First-principles data

* amorphous mixed oxide of indium, gallium and zinc in the atomic proportions 1:3:2, O atom (bonded to 2 Ga and 1 Zn; 3.00 Å from the defect) at an O vacancy holding one H (charge +1; as H on metal; the missing O was bonded to 3 Ga; nearest metals Ga at 1.7 Å, Ga at 1.9 Å, Ga at 2.0 Å, Zn at 3.5 Å and Zn at 3.5 Å): LAK on r2SCAN geometries (remark: such values missed their lab check; a learned potential made the glass) quadrupole coupling C_Q of ¹⁷O 5.27 MHz
* monoclinic HfO2 (P21/c), Nb on Hf's site next to a vacancy of O, on the O site with 3 Hf neighbours at a mean 2.08 Å, net spin 1 μB at charge -2 and 2 μB at charge -3, in a metastable form at charge -2: r²SCAN (remark: the spin is unsure; this method missed its lab check) transition level above valence band (-2/-3) 4.42 eV, transition level below conduction band (-2/-3) 0.16 eV
* acid dissociation equilibrium C₈H₆O₄ ⇌ H⁺ + C₈H₅O₄⁻ in aqueous solution, ligand, in any protonation state: phthalate: r2SCAN-D4/SMD//B3LYP-D4 with 12 explicit outer waters (remark: the method's mean absolute error on like measurements is 2.0 log units) pKa at 25 °C 1.0
* copper adatoms on the (111) face of copper, 0.9 nm² cell: rev-vdW-DF2 (remark: not checked against measurements; lies above a mixture of thinner and denser layers in rev-vdW-DF2) mean formation energy per adsorbate (20.0 per nm², against Cu(s)) 0.20 eV